DFT results

Crystal  Space group  Case  Functional  Remark  E_vac − E_CBM [eV]  expt.
CuScCaSe3  P21/m  (010) surface, 7.7-Å-thick slab  DFT-r2SCAN  -  3.50  -
SrVO3  P21/m  (010) surface, 7.9 Å film  DFT (LDA)  -  2.46  -
LaAuS2  Pmma  (001) surface, 17.3 Å film  MS1  -  3.66  -
SnHfS3Se  Imm2  (110) surface, 10.4-Å-thick slab  TASK  -  4.77  -
Ga2SeS  Pmn21  freestanding sheet, 2 monolayers  sX-LDA  -  4.03  -
Fr2RbNbTe4  I-42m  (100) surface, 9.2 Å film  DFT-r2SCAN  doubtful: the cells may differ in a second way, such as a distortion that only some of them made, so their differences needn't come from the stated change  3.44  -
CrCaO3  -  (001)-oriented slab, about 8 Å thick, with selenium in place of the outermost oxygen  DFT-HSE06  doubtful  5.45  -
NiFr2Cl6  Fm-3m  (110) surface, 14.5-Å-thick slab  HISS+SOC  -  5.60  -
CoI3  C2/m  freestanding sheet, 3 monolayers  DFT-HSE06  -  4.29  -
plutonium(III) oxyfluoride (PuOF)  P4/nmm  (100) surface, 5.9-Å-thick slab  HISS  doubtful  1.07  -
Rb3HCl2  -  (11-20)-oriented slab, roughly 9 Å in thickness, a {110} face of the cubic parent, outermost rubidium substituted with potassium  DFT-r2SCAN  -  0.62  -
B4PAsSb2  R3m  (11-20) surface, 3.5-Å-thick slab  HISS  -  3.78  -
Cd3S2Se  P63mc  (10-10) surface, 7.3-Å-thick slab  DFT-PBEsol  -  4.36  -
CeCs2I6  Fm-3m  (111) surface, 6.8-Å-thick slab  HSEsol  -  4.53  -
silicon(IV) sulfide (SiS2)  -  freestanding sheet  HISS  -  4.66  -
Al4GaPAs4  Imm2  (100) surface, 8.0-Å-thick slab  AM05  -  3.99  -
SrCl4  P-1  (100) surface, 5.1-Å-thick slab  DFT-HSE06  -  4.05  -
CaZnSi  P63/mmc  (11-20) surface, 4.2 Å film  DFT-r2SCAN  -  3.06  -
Ge4Se3Te  P21/m  freestanding sheet, 1 ML  rev-vdW-DF2  -  3.58  -
γ-manganese(IV) oxide  C2/m  (001) surface, 19.6-Å-thick slab  DFT-HSE06  not the ground state  6.85  MnO2 (β, P42/mnm): electron affinity 5.29 eV (pyrolytic, n-type, high vacuum after heat treatment)
calcium pyrovanadate (Ca2V2O7)  C2/m  (110) surface, 11.2-Å-thick slab  DFT-HSE06  -  2.82  -
CdSiP2  I-42d  (110) surface, 14.0 Å film  DFT-HSE06  -  4.12  -
Ca2MgO3  P-3m1  (11-20) surface, 8.1 Å film  r²SCAN+D3(BJ)  -  1.23  -
Ba2SiO4  P21/m  (010) surface, 5.7 Å film  DFT-PBEsol  -  1.17  -